Compound, Space group, Case, Method, Remark, Result
MgMnCr4Se8, I-4m2, "Cd_Cr, site fraction 1/8", HSE06, -, calculated maximum gap around the Fermi energy 0.727 eV; calculated E_LUMO − E_HOMO 0.000 eV; total spin magnetic moment of the cell 30 μB; largest on-site spin moment 4.431 μB
wurtzite AlN, P63mc, "V substituting for Al, 1 in 36", HSE06, -, calculated E_LUMO − E_HOMO 3.504 eV; total spin magnetic moment of the cell 2 μB; largest on-site spin moment 1.604 μB
Sc2CS (11-20) surface, P63/mmc, 6.8 Å thick layer, r²SCAN, -, mean nearest-neighbour distance 2.250 Å; vertical distance between the film's topmost and bottommost nuclei 5.712 Å; smallest interatomic separation 2.115 Å
MgBePb2P4, I-4, -, r²SCAN, -, G_VRH 33.65 GPa; E_Hill 85.47 GPa; elastic stiffness c11 88.14 GPa; elastic stiffness c12 48.03 GPa; elastic stiffness c13 46.45 GPa; elastic stiffness c33 99.56 GPa
HfNiAl5, P4/mmm, "Ti substituting for Hf, 1 in 4", r²SCAN, -, energy of substitution 0.1 eV
NbNi2Si2, I4/mmm, -, rMS-RPBEl, doubtful: it includes the strain energy of another functional's geometry, E_form -0.6 eV atom⁻¹
Sc4In2Al2ON7, Cm, close pair, r²SCAN, -, minimum distance between the two oxygen atoms 2.711 Å
Hf3Zr2Se7Te3, P3m1, "P_Se (site 6 of 7), site fraction 1/21", rev-vdW-DF2, -, N(E) within ~0.4 eV of EF 0.186 states/eV per atom
Cu3AsTe4, I-42m, "C_i⁰, 32-atom supercell", r²SCAN, -, largest displacement magnitude among host-lattice atoms 1.194 Å
Cs2PtIClBr2, Pm, -, r2SCAN+D3(BJ), doubtful, hole effective mass (harmonic mean over directions) 2.842 mₑ
Ta3WMo2, P4/mmm, "(101) surface, 12.1 Å film", r2SCAN+SOC, -, workfunction 3.8 eV
Zr4Zn2In5, P2/m, -, r2SCAN+SOC, -, E_form -0.4 eV atom⁻¹
CaAl2O4 (010) surface, P21/m, 9.4 Å thick layer, HSEsol, -, ionisation energy 6.4 eV
LaAu2Zn2 (100) surface, I4/mmm, 4.1 Å thick layer, HSE06, doubtful, N(E) within ~0.2 eV of EF 0.583 states/eV per atom
Hg2SeTe, P3m1, -, WC, -, calculated E_LUMO − E_HOMO 0.000 eV
InGa4Bi (11-20) surface, P6/mmm, 9.5 Å thick layer, PBEsol, -, workfunction 4.1 eV